Simulation summary

triplite LiCu(SO4)F | r2SCAN+U | modulus of the copper nuclear quadrupole coupling e²Qq/h: 106 MHz | highest zero-field quadrupole resonance frequency of the Cu nuclei: 53.4 MHz | principal EFG component V_zz at the S site: -1.72 ×10²¹ V/m² | η_Q(S): 0.57 | modulus of the sulfur nuclear quadrupole coupling e²Qq/h: 2.89 MHz | highest zero-field quadrupole resonance frequency of the S nuclei: 1.52 MHz
Cs2LiCaBr5 (Cmc21) | r2SCAN+rVV10 shifted to the HSE06 gap | index of refraction along a at a wavelength of 589 nm: 1.73 | refractive index along the b axis at 589 nm: 1.73 | refractive index along the c axis at 589 nm: 1.71
SrRhGa3 (P63/mmc) | r²SCAN | number of 4d electrons per rhodium atom in filled states: 8.4 | rhodium 4d band centre (filled states only, Fermi level at zero): -2.73 eV | number of 4s electrons per gallium atom in filled states: 1.3 | gallium 4s band centre (filled states only, Fermi level at zero): -6.29 eV | number of 4p electrons per gallium atom in filled states: 2.2 | gallium 4p band centre (filled states only, Fermi level at zero): -2.71 eV
RbPdIO6 (P312) | r²SCAN | number of 2p electrons per oxygen atom in filled states: 4.9 | barycentre of the filled part of the O 2p band referenced to the valence band edge E_v: -2.69 eV
NpTeI (Pmmn) | HSE06 | calculated minimum direct energy gap: 1.88 eV
Rb2BaNp2O7 (I4/mmm) | r2SCAN+U | modulus of the barium nuclear quadrupole coupling e²Qq/h: 11.2 MHz | highest zero-field quadrupole resonance frequency of the Ba nuclei: 5.60 MHz
Y2Ni3Si2 (C2/m) | r²SCAN | principal EFG component V_zz at the Y site: 7.48 ×10²¹ V/m² | η_Q(Y): 0.35 | principal EFG component V_zz at the Si site: 1.35 ×10²¹ V/m² | η_Q(Si): 0.21
NaBiSnS3 (P21/m) | HSE06 | calculated energy band gap: 1.9 eV
double perovskite NaNd2IrO6 | r²SCAN | Bader volume averaged over Na sites: 6.9 Å3 | Bader volume averaged over Nd sites: 16.4 Å3 | Bader volume averaged over Ir sites: 11.1 Å3 | Bader volume averaged over O sites: 13.1 Å3
ordered Cs1.5Na0.5ZnH4 (P-3m1) | r²SCAN | Zn–H nearest-neighbor distance: 1.62 angstrom | Na–H nearest-neighbor distance: 2.40 angstrom | Cs–H nearest-neighbor distance: 3.03 angstrom
NiRh (C2) | r²SCAN | formation energy per atom: 0.0 eV atom⁻¹
MnRh2Zn (Fm-3m) | r²SCAN | magnetic moment per atom: 0.0 Bohr magnetons per atom